PBEsol predicts that cubic ordered Cd0.75Hg0.25S (P-43m, No. 215) has a heat of formation of -0.51 eV/atom.
SOGGA predicts that tetragonal BaCaSb (P4/nmm, No. 129) has a heat of formation of -0.84 eV/atom.
HSE06 gives rhombohedral CsFeF6 (R-3m, No. 166) a heat of formation of -2.19 eV/atom.
PBEsol predicts that LuScHf2Ge8 (Cm) has a heat of formation of -0.62 eV/atom.
HSE06 gives cubic Ca3Zn (Pm-3m, No. 221) (remark: doubtful: it includes the strain energy of another functional's geometry) a heat of formation of 0.05 eV/atom.
LDA predicts that triclinic ordered ZnSn0.5Si0.5As0.5P1.5 (P1, No. 1) (remark: doubtful: it includes the strain energy of another functional's geometry) has a heat of formation of -0.22 eV/atom.
r2SCAN+D3(BJ) gives orthorhombic MgCd5HfO8 (Immm, No. 71) (remark: doubtful: it includes the strain energy of another functional's geometry) a heat of formation of -1.92 eV/atom.
OFR2 predicts that hexagonal Mg3Y3AuSi2 (P-62m, No. 189) (remark: doubtful: it includes the strain energy of another functional's geometry) has a heat of formation of -0.72 eV/atom.
SG4 predicts that trigonal Ag2SnF6 (P-31m, No. 162) has a heat of formation of -1.74 eV/atom.
r²SCAN predicts that trigonal Cr3Co4Ge2 (P-3m1, No. 164) (remark: doubtful) has a heat of formation of 0.03 eV/atom.
r2SCAN+rVV10 predicts that rhombohedral Cd2Ni3Si (R-3m, No. 166) has a heat of formation of -0.22 eV/atom.
PBEsol predicts that MoRu (Pmmn) has a heat of formation of 0.12 eV/atom.
r²SCAN gives orthorhombic ScGeNO2 (Imma, No. 74) a heat of formation of -1.89 eV/atom.
PBEsol predicts that trigonal YAlWO6 (P312, No. 149) has a heat of formation of -2.89 eV/atom.
PBEsol gives tetragonal ordered Ba0.25Ca0.75Te (P4/mmm, No. 123) a heat of formation of -1.64 eV/atom.
PBEsol gives triclinic ordered InAl0.5Ga0.5Te3 (P1, No. 1) a heat of formation of -0.29 eV/atom.
r²SCAN predicts that orthorhombic Ba2Ru2RhAuB4 (C222, No. 21) has a heat of formation of -0.34 eV/atom.
PBEsol gives tetragonal TaGe (I41/amd, No. 141) a heat of formation of -0.04 eV/atom.
RPA@r2SCAN predicts that tetragonal LaBiO2S (I4mm, No. 107) has a heat of formation of -2.23 eV/atom.
PET-MAD-S 1.6+D3(BJ) (machine-learned potential) predicts that monoclinic ordered CuInSe0.5S0.5Te (C2, No. 5) has a heat of formation of -0.45 eV/atom.
r²SCAN gives tetragonal AuHg2InTe4 (I-42m, No. 121) a heat of formation of -0.25 eV/atom.
PBEsol gives monoclinic SrSc2Te4 (P2/m, No. 10) a heat of formation of -1.35 eV/atom.
SevenNet-0 (machine-learned potential) gives orthorhombic LiAgGeO3 (P212121, No. 19) a heat of formation of -1.41 eV/atom.
PBEsol gives rhombohedral BaPd2Ga (R-3m, No. 166) a heat of formation of -0.67 eV/atom.
SevenNet-0 (machine-learned potential) predicts that cubic Fe2AlGe (Fm-3m, No. 225) has a heat of formation of -0.29 eV/atom.
N12 gives PRhF6 (R-3) (remark: doubtful: it includes the strain energy of another functional's geometry) a heat of formation of -1.97 eV/atom.
r²SCAN gives cubic VIr (Pm-3m, No. 221) a heat of formation of -0.36 eV/atom.
PBEsol predicts that TiWSe2Te2 (P3m1) (remark: doubtful: it includes the strain energy of another functional's geometry) has a heat of formation of -0.50 eV/atom.
MACE-MPA-0 (machine-learned potential) gives orthorhombic W3V (Cmcm, No. 63) a heat of formation of -0.07 eV/atom.
PET-OMAD-S (machine-learned potential) predicts that tetragonal AgScGeS4 (I-4, No. 82) has a heat of formation of -0.76 eV/atom.
mBEEF predicts that rhombohedral KCuF2 (R-3m, No. 166) has a heat of formation of -2.14 eV/atom.
r2SCAN-L gives Al2In2NAsSb2 (Fmm2) (remark: doubtful: it includes the strain energy of another functional's geometry) a heat of formation of -0.25 eV/atom.